Si0.5Ge0.5(100)-(2×1), each dimer atom carrying one H, after 0.8 HCl per nm² have adsorbed, 1.23 nm² surface cell by r2SCAN+rVV10 (remark: a rebuilt layer, which a real surface needn't reach; from a provisional projection; one random arrangement of the alloy) => mean H-Si ICOHP for added hydrogen bonded to 1 Si -5.99 eV, mean ICOBI per H–Si bond, added H with 1 Si neighbors 0.94